harmonic transition-state theory on optB88-vdW//rev-vdW-DF2 predicts that the reaction Ru(dmbd)(CO)3* → Ru(dmbd)(CO)2* + CO* on Ru(10-15) precovered with 5.9 O per nm² (1.69 nm² cell, dmbd: 2,3-dimethylbutadiene) (remark: the same calculation in rev-vdW-DF2 missed its lab check on clean surfaces' barriers; the search may have missed a lower arrangement of the layer; may be too fast, as any rise to the separated fragments isn't counted) has a log10 of the forward rate constant in s⁻¹ (200 °C) of 11.8, a log10 of the forward rate constant in s⁻¹ (300 °C) of 12.0, a log10 of the forward rate constant in s⁻¹ (400 °C) of 12.1 and a log10 of the reaction probability per collision from the gas (300 °C, if the layer doesn't block it) of 0.0.
harmonic transition-state theory on rev-vdW-DF2 gives the reaction Ir(MeCp)* + O* → Ir* + cyclo[C(CH3)CH(O)CHCHCH]* on Ir(100) (remark: this method missed its lab check on barriers; the saddle is only one stage's, and another may be higher; DFT didn't follow the whole path) a log10 of the forward rate constant in s⁻¹ (200 °C, per site at unit coverages) of -14.1, a log10 of the forward rate constant in s⁻¹ (300 °C, per site at unit coverages) of -9.6, a log10 of the forward rate constant in s⁻¹ (400 °C, per site at unit coverages) of -6.5 and a log10 of the backward rate constant in s⁻¹ (300 °C, per site at unit coverages) of -1.8.
harmonic transition-state theory on r2SCAN+rVV10//rev-vdW-DF2 predicts that dissociation of adsorbed SiH2OC(CH3)(CHC(CH3)(O)) into acac* and SiH2* on Rh(100) (acac: acetylacetonate) (remark: the same calculation in rev-vdW-DF2 missed its lab check on barriers; the saddle is mainly another motion than the bond's breaking; a reactant or product has no intact minimum; further bonds break past the saddle) has a log10 of the forward rate constant in s⁻¹ (200 °C) of 12.2, a log10 of the forward rate constant in s⁻¹ (300 °C) of 12.3 and a log10 of the forward rate constant in s⁻¹ (400 °C) of 12.3.
harmonic transition-state theory on optB88-vdW//rev-vdW-DF2 predicts that the reaction Mo(Cp)* + H* → Mo* + CpH* on Mo(110) (remark: the same calculation in rev-vdW-DF2 missed its lab check on barriers; an adsorbate's ring lies on the surface, and has nearly left its metal; the saddle is only one stage's, and another may be higher; the barrier may be far too high, as the path may not begin at the reactant's lowest pose; DFT didn't follow the whole path) has a log10 of the forward rate constant in s⁻¹ (200 °C, per site at unit coverages) of 2.5, a log10 of the forward rate constant in s⁻¹ (300 °C, per site at unit coverages) of 4.3 and a log10 of the forward rate constant in s⁻¹ (400 °C, per site at unit coverages) of 5.5.